DFT results

Li2GeSSe2 in Imm2
functional: PBEsol
remark: doubtful: the gap is so narrow that the bands may be inverted
effective mass of electrons: 0.37 m0

ordered LiBeP0.5Sb0.5 in P4mm
functional: r2SCAN
effective mass of electrons: 0.32 m0